At the r2SCAN+rVV10 level, MgNbC2O5 (C2/m) shows a formation energy per atom of -2.01 eV per atom.
At the r²SCAN level, Al2TiO5 (Cm) shows an average volume per atom of 9.8 Å^3/atom.
According to r²SCAN, the Na-Sr compound Na<sub>2</sub>Sr<sub>3</sub> (P6<sub>3</sub>/mmc, #194) has a lowest principal value of ρ<sub>e</sub>-ph at 300 K from the r2SCAN functional of 15.04 μΩ-cm, a maximum-to-minimum directional resistivity ratio from the r²SCAN functional of 1.34, a phonon contribution to the resistivity at 77 K (Ziman formula, r2SCAN meta-GGA) of 4.10 μΩ-cm, a phonon-limited (1/ρ)(dρ/dT) at T = 300 K from r2SCAN of 0.339 % per K, a r2SCAN Drude scattering time τ at 300 K of 29.1 fs and a ħω_p (r²SCAN) of 3.05 eV.
According to PBEsol, with HSE06's band energies, the calcium magnesium tin oxide CaMgSn<sub>2</sub>O<sub>6</sub> (R3, #146) (carriers: electrons) has an acoustic phonon contribution to electron resistivity (to the nearest 5%) of 5 % and an electron density-of-states effective mass (HSE06) of 0.34 m0.